{"formula": "monoclinic ordered In₀.₂Ga₀.₆Al₀.₂", "sg": "C2/m, #12", "xc": "DFT (r2SCAN)", "colour CIELAB (L*)": 93, "colour CIELAB (a*)": 0.00, "colour CIELAB (b*)": -1, "colour CIELAB (C*)": 1}
{"formula": "tetragonal RhCu₈", "sg": "I4/mmm, #139", "xc": "DFT (r2SCAN)", "colour CIELAB (L*)": 84, "colour CIELAB (a*)": 0.00, "colour CIELAB (b*)": 4, "colour CIELAB (C*)": 4}
{"formula": "tetragonal CoPdAl₂", "sg": "P4/mmm, #123", "xc": "DFT (r2SCAN)", "colour CIELAB (L*)": 65, "colour CIELAB (a*)": 3, "colour CIELAB (b*)": -2, "colour CIELAB (C*)": 4}
{"formula": "tetragonal SrFeB", "sg": "P4/nmm, #129", "xc": "r2SCAN+rVV10", "colour CIELAB (L*)": 65, "colour CIELAB (a*)": 1, "colour CIELAB (b*)": 3, "colour CIELAB (C*)": 3}
{"formula": "hexagonal MgZr₄SnC₂", "sg": "P-6m2, #187", "xc": "DFT (r2SCAN)", "colour CIELAB (L*)": 73, "colour CIELAB (a*)": 1, "colour CIELAB (b*)": 5, "colour CIELAB (C*)": 5}
{"formula": "orthorhombic ordered LaSb₀.₂₅As₀.₇₅", "sg": "Pmmm, #47", "xc": "r2SCAN+rVV10", "colour CIELAB (L*)": 64, "colour CIELAB (a*)": 3, "colour CIELAB (b*)": -3, "colour CIELAB (C*)": 4}
{"formula": "trigonal Y₂NiGa₃", "sg": "P3m1, #156", "xc": "DFT (r2SCAN)", "colour CIELAB (L*)": 80, "colour CIELAB (a*)": 0.00, "colour CIELAB (b*)": 9, "colour CIELAB (C*)": 9}
{"formula": "rhombohedral BaNi₄Sb₂", "sg": "R-3m, #166", "xc": "DFT (r2SCAN)", "colour CIELAB (L*)": 71, "colour CIELAB (a*)": 7, "colour CIELAB (b*)": 7, "colour CIELAB (C*)": 10}
{"formula": "tetragonal AgGaAl₅", "sg": "P4/mmm, #123", "xc": "DFT (r2SCAN)", "colour CIELAB (L*)": 93, "colour CIELAB (a*)": -1, "colour CIELAB (b*)": -1, "colour CIELAB (C*)": 1}
{"formula": "orthorhombic Sr₂NiRhSn₄", "sg": "Amm2, #38", "xc": "DFT (r2SCAN)", "colour CIELAB (L*)": 70, "colour CIELAB (a*)": 1, "colour CIELAB (b*)": -3, "colour CIELAB (C*)": 3}
{"formula": "tetragonal PtCu₄Au₅", "sg": "P4/mmm, #123", "xc": "DFT (r2SCAN)", "colour CIELAB (L*)": 84, "colour CIELAB (a*)": 0.00, "colour CIELAB (b*)": 10, "colour CIELAB (C*)": 10}
{"formula": "Hf4Ir7Si6", "sg": "Im-3m", "xc": "DFT (r2SCAN)", "colour CIELAB (L*)": 76, "colour CIELAB (a*)": -3, "colour CIELAB (b*)": -2, "colour CIELAB (C*)": 4}
{"formula": "Fe2RhGa", "sg": "F-43m", "xc": "DFT (r2SCAN)", "colour CIELAB (L*)": 80, "colour CIELAB (a*)": 2, "colour CIELAB (b*)": 8, "colour CIELAB (C*)": 8}
{"formula": "cubic Nb₆IrSb", "sg": "Pm-3, #200", "xc": "DFT (r2SCAN)", "colour CIELAB (L*)": 84, "colour CIELAB (a*)": 2, "colour CIELAB (b*)": 1, "colour CIELAB (C*)": 2}
{"formula": "tetragonal MgRhIn", "sg": "P4₂/mmc, #131", "xc": "DFT (r2SCAN)", "colour CIELAB (L*)": 73, "colour CIELAB (a*)": 5, "colour CIELAB (b*)": 12, "colour CIELAB (C*)": 13}
{"formula": "Pt3Ga2Sb", "sg": "Cmcm", "xc": "DFT (r2SCAN)", "colour CIELAB (L*)": 78, "colour CIELAB (a*)": 4, "colour CIELAB (b*)": 1, "colour CIELAB (C*)": 4}
{"formula": "tetragonal La₂Pt₄CuSb₃", "sg": "P-4m2, #115", "xc": "DFT (r2SCAN)", "colour CIELAB (L*)": 74, "colour CIELAB (a*)": 0.00, "colour CIELAB (b*)": 2, "colour CIELAB (C*)": 2}
{"formula": "orthorhombic Hf₃Ni₂Si₃", "sg": "Cmcm, #63", "xc": "DFT (r2SCAN)", "colour CIELAB (L*)": 75, "colour CIELAB (a*)": -1, "colour CIELAB (b*)": 3, "colour CIELAB (C*)": 3}
{"formula": "orthorhombic Li₂PdPb₂", "sg": "Fddd, #70", "xc": "DFT (r2SCAN)", "colour CIELAB (L*)": 73, "colour CIELAB (a*)": 8, "colour CIELAB (b*)": 0.00, "colour CIELAB (C*)": 8}
{"formula": "orthorhombic Ti₆WRh₅", "sg": "Cmmm, #65", "xc": "DFT (r2SCAN)", "colour CIELAB (L*)": 81, "colour CIELAB (a*)": -1, "colour CIELAB (b*)": 3, "colour CIELAB (C*)": 3}
{"formula": "Y3AgAl3Ge2", "sg": "P-62m", "xc": "DFT (r2SCAN)", "colour CIELAB (L*)": 77, "colour CIELAB (a*)": 4, "colour CIELAB (b*)": -4, "colour CIELAB (C*)": 6}
{"formula": "tetragonal Ca₂YIn₉", "sg": "P4/mmm, #123", "xc": "DFT (r2SCAN)", "colour CIELAB (L*)": 92, "colour CIELAB (a*)": 0.00, "colour CIELAB (b*)": 2, "colour CIELAB (C*)": 2}
{"formula": "tetragonal Ca₃ScIn₄", "sg": "P4/mmm, #123", "xc": "DFT (r2SCAN)", "colour CIELAB (L*)": 81, "colour CIELAB (a*)": -1, "colour CIELAB (b*)": 2, "colour CIELAB (C*)": 2}
{"formula": "monoclinic La₆AsSe₃S₂", "sg": "C2/m, #12", "xc": "r2SCAN+rVV10", "colour CIELAB (L*)": 45, "colour CIELAB (a*)": 5, "colour CIELAB (b*)": -11, "colour CIELAB (C*)": 12}